DFT results

[r2SCAN+rVV10] Sb₄SnSr₂ (P-4m2): calculated bandgap energy = 0.00 eV
[HSE06 hybrid DFT] I₃Si (R-3): calculated bandgap energy = 3.69 eV
[r2SCAN meta-GGA] AgGe₂Pd₅ (Immm): calculated bandgap energy = 0.00 eV
[HSE06 hybrid DFT] CaO₃Sn₂ (Pnma): calculated bandgap energy = 2.11 eV
[HSE06 hybrid DFT] In5SnSb3Te (P1): calculated bandgap energy = 0.31 eV
[HSE06 hybrid DFT] CuPSe₃Tl (P2₁/c): calculated bandgap energy = 2.51 eV
[r2SCAN+rVV10] LiAgBr4 (C2/c): calculated bandgap energy = 0.59 eV
[r2SCAN meta-GGA] Au₃GaSn₂ (I4/mmm): calculated bandgap energy = 0.00 eV
[r2SCAN meta-GGA] AlPtTm (Pnma) (remark: 4f levels left out): calculated bandgap energy = 0.00 eV
[r2SCAN+rVV10] Br₆Cs₂LaTl (P2₁/c): calculated bandgap energy = 3.92 eV
[HSE06 hybrid DFT] ClO₄STlZn (P2₁/c): calculated bandgap energy = 5.71 eV
[HSE06 hybrid DFT] Ac₂Cs₃PmSe₆ (C2/m) (remark: 4f levels left out): calculated bandgap energy = 2.99 eV
[r2SCAN meta-GGA] VMoPd4 (Pmmm): calculated bandgap energy = 0.00 eV
[r2SCAN meta-GGA] Cu₃GaSr₃ (C2/m): calculated bandgap energy = 0.00 eV
[HSE06 hybrid DFT] Al₄S₇Zn (Pmn2₁): calculated bandgap energy = 4.19 eV
[HSE06 hybrid DFT] F₆Fr₂La (P-62m): calculated bandgap energy = 0.00 eV